Calculated properties

Within PBEsol on r2SCAN+rVV10 geometries, paired Sc_Al substituents at the 180° DW on (21-30) in wz-AlN (array of kinks spaced 2.5 cells apart on an IDB*, wall moves as the kinks move, defect of charge 0 with its members at (0.333, 0.667, 0) and (-0.333, 0.333, -0.5) of the non-polar parent cell, wall area 82 Å²/defect) (remark: not checked against measurements) is found to have a highest overall climb for the wall to pass the defect (easier direction) of 1.139 eV, a highest overall climb for the wall to pass the defect (harder direction) of 1.139 eV and a barrier for the same area of wall without the defect of 0.940 eV.

Al in place of Hf paired with a vacancy of O at the 180° domain wall on (100) in polar orthorhombic (Pca21) HfO2 (with the tetragonal pattern kept and the polar layers in register, charge +1, defect at (0, 0, 0) and (0.25, -0.25, -0.25) of the non-polar parent's cell, 3-fold O site, one defect per 51 Å² of wall, wall moving with oxygen staying in its cation tetrahedron) was studied in LDA on r2SCAN+rVV10 geometries (remark: not checked against measurements; the wall slides freely from some places; the fixed cell favours places midway through a step; depends on the cell's width; uncorrected for its images' field, which can attract the wall), where its highest overall climb for the wall to pass the defect (easier direction) equals 0.701 eV and its highest overall climb for the wall to pass the defect (harder direction) equals 0.999 eV.

Within LDA on r2SCAN+rVV10 geometries, Si in place of Al paired with C in place of N at the 180° domain wall on (11-20) in wurtzite AlN (the armchair inversion boundary, charge 0, defect at (0.333, 0.667, 0) and (-0.333, 0.333, 0) of the non-polar parent's cell, one defect per 107 Å² of wall, wall moving held flat) (remark: not checked against measurements) is found to have a highest overall climb for the wall to pass the defect (easier direction) of 2.327 eV, a highest overall climb for the wall to pass the defect (harder direction) of 2.361 eV and a barrier for the same area of wall without the defect of 1.946 eV.

Within PBEsol on r2SCAN+rVV10 geometries, La-doped 180° (100) domain wall (La on the Zr site) in the polar orthorhombic Pca2_1 phase of ZrO2 (wall without tetragonal-mode reversal or polar-layer shift, moving with O kept inside its cation tetrahedron, one q = -1 defect per 51 Å² of wall, located at (0, 0, 0) in the non-polar parent cell) (remark: not checked against measurements; the wall slides freely from some places; the fixed cell favours places midway through a step; depends on the cell's width; uncorrected for its images' field, which can attract the wall) is found to have a highest overall climb for the wall to pass the defect (easier direction) of 0.340 eV and a highest overall climb for the wall to pass the defect (harder direction) of 0.347 eV.

N-doped 180° (010) domain wall (N on the O site) in the polar orthorhombic Pca2_1 phase of Hf0.5Zr0.5O2 (with the tetragonal pattern kept and the polar layers in register, cations ordered in planes that alternate along c, at +1% biaxial strain across the polar axis, charge -1, defect at (0.25, 0.75, 0.25) of the non-polar parent's cell, 3-fold O site, one defect per 53 Å² of wall, wall moving with oxygen staying in its cation tetrahedron) was studied in r2SCAN on r2SCAN+rVV10 geometries (remark: not checked against measurements; the wall slides freely from some places; uncorrected for its images' field, which can attract the wall), where its highest overall climb for the wall to pass the defect (easier direction) equals 0.351 eV and its highest overall climb for the wall to pass the defect (harder direction) equals 0.365 eV.

Within r2SCAN+rVV10, (Y_Hf, V_O) defect pair at the 180° domain wall parallel to (100) in the polar orthorhombic Pca2₁ phase of HfO2 (defect complex of charge +1 at (0.5, 0, 0.5) and (0.25, -0.25, 0.25) in the paraelectric parent cell, 3-coordinated O site, one per 51 Å² of wall, tetragonal pattern unreversed, polar layers unshifted, oxygen staying within its cation tetrahedron as the wall advances) (remark: not checked against measurements; the wall slides freely from some places; the fixed cell favours places midway through a step; depends on the cell's width; uncorrected for its images' field, which can attract the wall) is found to have a highest overall climb for the wall to pass the defect (easier direction) of 0.894 eV and a highest overall climb for the wall to pass the defect (harder direction) of 1.165 eV.

Within r2SCAN+rVV10, Fe in place of Ti paired with a vacancy of O at the head-to-tail 90° domain wall on (101) in tetragonal PbTiO3 (charge +1, defect at (0.5, 0.5, 0.5) and (0.5, 0.5, 1) of the non-polar parent's cell, one defect per 89 Å² of wall) (remark: not checked against measurements; the periodic cell distorts the wall's potential step; uncorrected for its images' field, which can attract the wall; a lower bound) is found to have a highest overall climb for the wall to pass the defect (easier direction) of 0.146 eV and a highest overall climb for the wall to pass the defect (harder direction) of 0.643 eV.

Within LDA on r2SCAN+rVV10 geometries, La-doped 180° (110) domain wall (La on the Hf site) in the polar orthorhombic Pca2_1 phase of Hf0.5Zr0.5O2 (with the tetragonal pattern reversed and the polar layers in register, cations ordered in planes that alternate along c, charge -1, defect at (0, 0, 0) of the non-polar parent's cell, one defect per 74 Å² of wall, wall moving with oxygen crossing the cation plane) (remark: not checked against measurements; the wall slides freely from some places; depends on the cell's width; uncorrected for its images' field, which can attract the wall) is found to have a highest overall climb for the wall to pass the defect (easier direction) of 0.422 eV and a highest overall climb for the wall to pass the defect (harder direction) of 0.460 eV.

lanthanum on the hafnium sublattice at the 90-degree head-to-tail (011) domain wall in Pca21-phase HfO2 (b↔c twin, twin operation (a,c,b), charge state -1, defect at (0.5, 0.5, 0) in the nonpolar parent cell, wall area 74 Å² per defect, O atoms remain in their cation tetrahedra during wall motion) was studied in PBEsol on r2SCAN+rVV10 geometries (remark: not checked against measurements; the periodic cell distorts the wall's potential step; the wall slides freely from some places; uncorrected for its images' field, which can attract the wall), where its highest overall climb for the wall to pass the defect (easier direction) equals 0.457 eV and its highest overall climb for the wall to pass the defect (harder direction) equals 0.524 eV.

Within LDA on r2SCAN+rVV10 geometries, (Al_Zr, V_O) defect pair at the 180° domain wall parallel to (100) in the polar orthorhombic Pca2₁ phase of ZrO2 (with the tetragonal pattern reversed and the polar layers in register, charge +1, defect at (0, 0, 0) and (0.25, -0.25, 0.25) of the non-polar parent's cell, 3-fold O site, one defect per 51 Å² of wall, wall moving with oxygen crossing the cation plane) (remark: not checked against measurements; the defect changes its form as the wall passes; a layer can be half reversed, so the wall's places are only nominal; uncorrected for its images' field, which can attract the wall) is found to have a highest overall climb for the wall to pass the defect (easier direction) of 0.986 eV and a highest overall climb for the wall to pass the defect (harder direction) of 1.332 eV.

co-substituted B_Al–O_N pair at the 180° (10-10) DW in wurtzite-phase AlN (zigzag IDB*, defect charge +1 e, positions (0.333, 0.667, 0) and (-0.333, 0.333, 0) in fractions of the non-polar parent unit cell, 1 defect/93 Å² of domain wall, wall constrained to stay flat while moving) was studied in LDA on r2SCAN+rVV10 geometries (remark: not checked against measurements; uncorrected for its images' field, which can attract the wall), where its highest overall climb for the wall to pass the defect (easier direction) equals 3.515 eV and its highest overall climb for the wall to pass the defect (harder direction) equals 3.634 eV.

Within PBEsol on r2SCAN+rVV10 geometries, a pair of Mg and Hf atoms, each substituting for Al, at the 180° domain wall on the (11-20) plane of wurtzite AlN (armchair IDB, q = 0, defect sites (0.333, 0.667, 0) and (-0.333, 0.333, -0.5) in the nonpolar reference cell, 1 complex per 107 Å² of boundary, IDB constrained to migrate as a flat plane) (remark: not checked against measurements) is found to have a highest overall climb for the wall to pass the defect (easier direction) of 1.921 eV, a highest overall climb for the wall to pass the defect (harder direction) of 1.979 eV and a barrier for the same area of wall without the defect of 1.873 eV.

Within r2SCAN+rVV10, cerium on the hafnium sublattice at the 90-degree head-to-tail (011) domain wall in Pca21-phase HfO2 (b↔c twin, twin operation (a,c,b), charge state 0, defect at (0, 0, 0) in the nonpolar parent cell, wall area 74 Å² per defect, O atoms remain in their cation tetrahedra during wall motion) (remark: not checked against measurements; the wall slides freely from some places) is found to have a highest overall climb for the wall to pass the defect (easier direction) of 0.161 eV and a highest overall climb for the wall to pass the defect (harder direction) of 0.245 eV.

Within r2SCAN on r2SCAN+rVV10 geometries, an O vacancy at the 180° domain boundary on the (010) plane in polar Pca2₁ Hf0.5Zr0.5O2 (same sign of tetragonal distortion in both domains, no polar-layer offset, cations layered along [001], defect of charge +2 at fractional coordinates (0.25, 0.25, 0.25) of the paraelectric parent, 4-coordinated oxygen site, wall area 53 Å² per defect, oxygen stays within its cation tetrahedron as the wall moves) (remark: not checked against measurements; the wall slides freely from some places; uncorrected for its images' field, which can attract the wall) is found to have a highest overall climb for the wall to pass the defect (easier direction) of 0.851 eV and a highest overall climb for the wall to pass the defect (harder direction) of 0.925 eV.

Y in place of Hf paired with a vacancy of O at the 180° domain wall on (010) in polar orthorhombic (Pca21) Hf0.5Zr0.5O2 (with the tetragonal pattern reversed and the polar layers in register, which is locally Pbca, cations ordered in planes that alternate along c, charge +1, defect at (0, 0, 0) and (-0.25, -0.25, -0.25) of the non-polar parent's cell, 3-fold O site, one defect per 53 Å² of wall, wall moving with oxygen crossing the cation plane) was studied in PBEsol on r2SCAN+rVV10 geometries (remark: not checked against measurements; a lower path may be missing; a well on the path isn't counted; uncorrected for its images' field, which can attract the wall), where its highest overall climb for the wall to pass the defect (easier direction) equals 0.817 eV and its highest overall climb for the wall to pass the defect (harder direction) equals 1.459 eV.

Sc in place of Ga paired with O in place of N at the 180° domain wall on (21-30) in wurtzite GaN (an IDB* with a kink every 2½ cells, whose step moves those kinks, charge +1, defect at (0.333, 0.667, 0) and (-0.333, 0.333, 0) of the non-polar parent's cell, one defect per 87 Å² of wall) was studied in PBEsol on r2SCAN+rVV10 geometries (remark: not checked against measurements; uncorrected for its images' field, which can attract the wall), where its highest overall climb for the wall to pass the defect (easier direction) equals 1.379 eV and its highest overall climb for the wall to pass the defect (harder direction) equals 1.409 eV.